Within HSE06, a lithium dopant on a sodium site (Li_Na) (site 2 of 2) in KNa2BiBr6 [R3, #146] (1 in 6) is found to have a lattice constant a of 7.588 Å, a lattice constant c of 20.45 Å, a mean distance from the doped site to its 6 nearest neighbours of 2.893 Å and a change in volume per atom of -2.081 %.
Within r²SCAN+D3(BJ), In substituting for Sn in NbSn2S6 [C2/m] (1 in 12) is found to have a lattice constant a of 13.31 Å, a lattice constant b of 3.566 Å, a lattice constant c of 8.699 Å, a mean distance from the doped site to its 6 nearest neighbours of 2.632 Å and a change in volume per atom of 0.332 %.
A lead dopant on a tin site (Pb_Sn) in ZrCuSn [P-6m2, #187] (1 in 12) was studied in r2SCAN, where its lattice constant a equals 4.426 Å, its lattice constant c equals 6.680 Å, its mean distance from the doped site to its 3 nearest neighbours equals 2.636 Å and its change in volume per atom equals 0.463 %.
SrAg4In8 [C2/m, #12] was studied in r2SCAN, where its lattice constant a equals 11.68 Å, its lattice constant b equals 10.05 Å and its lattice constant c equals 5.940 Å.
B5N4P [I-4, #82] was studied in r2SCAN, where its lattice constant a equals 6.046 Å and its lattice constant c equals 3.822 Å.
Within r2SCAN, a cadmium dopant on a palladium site (Cd_Pd) in A15 V3Pd (1 in 8) is found to have a lattice constant a of 4.796 Å, a mean distance from the doped site to its 12 nearest neighbours of 2.721 Å and a change in volume per atom of 0.955 %.
Within r2SCAN, In7P6As [R3m, #160] is found to have a lattice constant a of 4.198 Å and a lattice constant c of 71.95 Å.
VHfTaO6 [P42nm, #102] was studied in HSE06, where its lattice constant a equals 4.727 Å, its lattice constant c equals 9.308 Å, its density equals 8.084 g/cm³, its mean distance to the nearest neighbour equals 1.997 Å and its shortest distance between two atoms equals 1.977 Å.
Within r2SCAN, a silicon dopant on a germanium site (Si_Ge) (next to 6 Fe and 3 Mn) in MnFeGe [P31m, #157] (1 in 9) is found to have a lattice constant a of 6.526 Å, a lattice constant c of 3.174 Å, a mean distance from the doped site to its 9 nearest neighbours of 2.372 Å and a change in volume per atom of -0.745 %.
Ca2Ag4Zn3Al [C222] was studied in r2SCAN, where its lattice constant a equals 5.911 Å, its lattice constant b equals 5.937 Å and its lattice constant c equals 11.53 Å.
Within r2SCAN, khatyrkite (Al2Cu) is found to have a lattice constant a of 6.010 Å, a lattice constant c of 4.775 Å, a density of 4.524 g/cm³, a mean distance to the nearest neighbour of 2.501 Å and a shortest distance between two atoms of 2.388 Å. Experimentally, it has a = 6.05 Å (C16) and a density of 4.35 g/cm³.
Pt5S5Se3Te2 [P3m1, #156] was studied in r²SCAN+D3(BJ), where its lattice constant a equals 3.710 Å and its lattice constant c equals 25.37 Å.
A lutetium dopant on a bismuth site (Lu_Bi) (3-fold site) in pilsenite (Bi4Te3) (1 in 16) was studied in r2SCAN, where its lattice constant a equals 4.483 Å, its lattice constant c equals 42.43 Å, its mean distance from the doped site to its 3 nearest neighbours equals 3.125 Å and its change in volume per atom equals -2.161 %.
A zinc dopant on a silver site (Zn_Ag) in Ni2AgIn3 [Cmmm, #65] (1 in 6) was studied in r2SCAN, where its lattice constant a equals 5.574 Å, its lattice constant b equals 9.067 Å, its lattice constant c equals 4.417 Å, its mean distance from the doped site to its 10 nearest neighbours equals 2.728 Å and its change in volume per atom equals -0.669 %.
A tellurium dopant on a bismuth site (Te_Bi) in Fr3Bi [Fm-3m, #225] (1 in 8) was studied in r2SCAN, where its lattice constant a equals 9.648 Å, its mean distance from the doped site to its 8 nearest neighbours equals 4.117 Å and its change in volume per atom equals 1.677 %.
Cd3ZnS2Se2 [Amm2, #38] was studied in PBEsol, where its lattice constant a equals 3.927 Å, its lattice constant b equals 10.54 Å, its lattice constant c equals 8.203 Å, its density equals 6.112 g/cm³, its mean distance to the nearest neighbour equals 2.488 Å and its shortest distance between two atoms equals 2.426 Å.
B3P2Sb [Imm2] was studied in r2SCAN, where its lattice constant a equals 3.362 Å, its lattice constant b equals 10.10 Å and its lattice constant c equals 4.782 Å.
Within r2SCAN, a chromium dopant on an indium site (Cr_In) in wurtzite indium(III) arsenide [P63mc, #186] (1 in 18) is found to have a lattice constant a of 4.301 Å, a lattice constant c of 7.040 Å, a mean distance from the doped site to its 4 nearest neighbours of 2.483 Å and a change in volume per atom of -1.000 %.
Within r2SCAN, a cadmium dopant on a gallium site (Cd_Ga) in Mg8Ga [I4/mmm, #139] (1 in 8) is found to have a lattice constant a of 9.427 Å, a lattice constant c of 4.381 Å, a mean distance from the doped site to its 12 nearest neighbours of 3.111 Å and a change in volume per atom of 0.445 %.
Within r2SCAN, a rhodium dopant on a vanadium site (Rh_V) in D022 vanadium trialuminide [I4/mmm, #139] (1 in 9) is found to have a lattice constant a of 3.760 Å, a lattice constant c of 8.179 Å, a mean distance from the doped site to its 12 nearest neighbours of 2.742 Å and a change in volume per atom of 0.069 %.
Mg3GeSi4N8 [C2, #5] was studied in HSE06, where its lattice constant a equals 6.613 Å, its lattice constant b equals 7.861 Å and its lattice constant c equals 6.719 Å.
W2B3 [Imm2, #44] was studied in r2SCAN, where its lattice constant a equals 3.035 Å, its lattice constant b equals 3.082 Å, its lattice constant c equals 10.37 Å, its density equals 13.71 g/cm³, its mean distance to the nearest neighbour equals 1.984 Å and its shortest distance between two atoms equals 1.775 Å.
Bi2Te3-type In2Te3 [R-3m] was studied in r²SCAN+rVV10, where its lattice constant a equals 4.266 Å and its lattice constant c equals 29.41 Å. In the lab, In2Te3 (R-3m) shows a = 4.27, c = 29.65 Å (tetradymite type, high-pressure phase).
Within HSE06, Sr5CaO6 [C2/m, #12] is found to have a lattice constant a of 6.257 Å, a lattice constant b of 10.84 Å, a lattice constant c of 6.253 Å, a density of 4.769 g/cm³, a mean distance to the nearest neighbour of 2.514 Å and a β of the conventional cell of 109.5 °.